{"formula": "CaPbZr2O6", "sg": "#1", "xc": "Meep, on r²SCAN with the gap of HSE06", "efficiency of a flat lens's zone at 532 nm [%]": 40.1}
{"formula": "Ba2GeAs2", "sg": "#14", "xc": "Meep, on r²SCAN with the gap of HSE06", "efficiency of a flat lens's zone at 532 nm [%]": 10.4}